{"compound": "monoclinic Mn5La4Si4O22", "space_group": "C2/m, no. 12", "method": "HSE06", "calculated direct band gap [eV]": 2.48}
{"compound": "AuGeTe2", "space_group": "Pmm2", "method": "r2SCAN+rVV10", "D(E_F) [per eV per atom]": 0.32}
{"compound": "monoclinic Pb2MnAlO8B2", "space_group": "P2_1/c, no. 14", "method": "r2SCAN+U", "calculated direct band gap [eV]": 1.68, "calculated energy gap including spin-orbit interaction [eV]": 1.53}
{"compound": "tetragonal AgYAs2", "space_group": "P4/nmm, no. 129", "method": "r2SCAN", "bare intraband plasma frequency ħω_p [eV]": 4.96, "smallest principal value of unscreened ħω_p [eV]": 1.14, "lowest volume plasmon energy E_p [eV]": 15.12, "solar absorptance at zero transmittance [%]": 46, "VLT (10 nm film) [%]": 34, "hyperbolic window width [eV]": 1.05}